We ran rev-vdW-DF2//r2SCAN+rVV10 on the ligand transfer F* + B(CH3)3 → CH3* + BF(CH3)2, which hands CH3 to a top Al atom (originally bonded to 2 O and 2 F) on a-Al2O3 with an areal fluorine density of 7.2×10¹⁴ cm⁻² (periodic surface cell, 1.11 nm² in area) (remark: not checked against measurements; one patch of a glass that a learned potential made; the surface is metastable, as it has a lower form) and found that its energy of the most strongly bound state found relative to the separated reactants is -0.51 eV and its ΔE (most strongly bound state found → separated products) is 0.73 eV.

When the ligand transfer F* + SiCl4 → Cl* + SiFCl3, which hands Cl to a top Al atom (originally bonded to 5 F; already with 1 Cl in place of as many F) on (01-12) surface of α-AlF3 at its pentacoordinate site (periodic surface cell, 1.92 nm² in area) is calculated with ωB97M-V//r2SCAN+rVV10 (remark: not checked against measurements), the energy of the most strongly bound state found relative to the separated reactants is -1.31 eV.